Calculated properties

TiPtS4 [P-3m1], Fe substituting for Ti, 1 in 4 | LDA | D(E) averaged from about 0.4 eV below to about 0.4 eV above EF: 0.314 states/eV per atom | spin polarization ratio near the Fermi energy: -37.38 % | total spin moment per cell: 1.586 μB | largest single-site spin moment (m_max): 1.495 μB
rhombohedral BaNiGa₂ (101̄0) surface [R3̄m], 3.6 Å thick film | PBEsol | workfunction: 3.51 eV
tetragonal SnGe₂ (001) surface [I4₁/amd], H-capped slab of thickness 9.0 Å | LDA | E_vac − E_VBM: 4.73 eV
tetragonal TiTa (100) surface [P4/nmm], 8.2 Å thick film | SG4 | D(E) averaged from about 0.2 eV below to about 0.2 eV above EF: 1.412 states/eV per atom